Formula & Space group & System & Functional & Remark & Result \\
\hline
silver cadmium gallium oxide (AgCd$_2$GaO$_4$) & I$\bar{4}$2m, no. 121 & holes & r2SCAN + spin-orbit coupling & The undoped crystal's own electrons and holes change the coefficient by 10 μV/K or more up to 10²⁰ per cm³ at 300 K, up to 10²¹ at 600 K and up to 10²¹ at 900 K, and the second set's often at heavier doping and lower temperature too. Those values, of which some even have their sign reversed, hang on the overlap, and on giving electrons and holes the same relaxation time. r2SCAN can close a real gap. HSE06 gives these bands a gap of 1.07 eV & Seebeck coefficient S at T = 300 K and doping concentration 1e+18 cm⁻³ -48 μV/K; Seebeck coefficient S at T = 300 K and doping concentration 1e+19 cm⁻³ -29 μV/K; Seebeck coefficient S at T = 300 K and doping concentration 1e+20 cm⁻³ 144 μV/K; Seebeck coefficient S at T = 300 K and doping concentration 1e+21 cm⁻³ 172 μV/K \\
intermetallic YCoAl$_2$ & Cmcm, no. 63 & - & r2SCAN & - & root-mean-square displacement of Y along one axis at 298 K 0.083 angstrom; root-mean-square displacement of Co along one axis at 298 K 0.077 angstrom; root-mean-square displacement of Al along one axis at 298 K 0.082 angstrom \\
LaGe & Cmcm & - & r2SCAN & - & a-axis plasma energy 2.5 eV; ħω_p,b 3.2 eV; plasma energy along the c axis 3.1 eV \\
intermetallic Na$_{10}$SrSn$_{12}$ & I$\bar{4}$3m, no. 217 & - & r2SCAN & without LO-TO splitting & highest Γ-point phonon frequency 168 cm^-1 \\
Ba2MgSb2 & Ibam & at 600 K & r2SCAN+rVV10 & - & phonon thermal conductivity 0.76 W m-1 K-1; phonon thermal conductivity of the isotopically pure crystal 0.76 W m-1 K-1; lattice thermal conductivity of a polycrystal with 100 nm grains 0.64 W m-1 K-1; thermal diffusivity of the lattice 0.69 mm²/s; C$_V$ per unit volume 1.10 MJ/(m³ K); heat-capacity-weighted mean anharmonic linewidth relative to frequency (%) 4.2 \\
hafnium vanadium oxide (HfVO$_4$) & P2/c, no. 13 & - & r2SCAN+U and HSE06 & - & ε$_∞$ 5.36; ε$_{ionic}$ 17.9; optical refractive index 2.31; birefringence Δn 0.150; below-gap reflectance 0.157; electronic polarizability 8.72 Å³ per formula unit \\
antiperovskite Sr$_3$PN & Pm$\bar{3}$m, no. 221 & CB electrons & HSE06 + spin-orbit coupling & - & Seebeck coefficient S at T = 300 K and doping concentration 1e+18 cm⁻³ -427 μV/K; Seebeck coefficient S at T = 300 K and doping concentration 1e+19 cm⁻³ -235 μV/K; Seebeck coefficient S at T = 300 K and doping concentration 1e+20 cm⁻³ -84 μV/K; Seebeck coefficient S at T = 300 K and doping concentration 1e+21 cm⁻³ -25 μV/K \\
barium tin telluride (Ba$_4$SnTe$_5$) & I4, no. 79 & - & r2SCAN+rVV10 and r2SCAN & - & elastic stiffness constant C$_{11}$ 72.8 GPa; elastic stiffness constant C$_{12}$ 17.1 GPa; elastic stiffness constant C$_{13}$ 8.1 GPa; elastic stiffness constant C$_{33}$ 74.9 GPa; elastic stiffness constant C$_{44}$ 9.6 GPa; elastic stiffness constant C$_{66}$ 20.3 GPa \\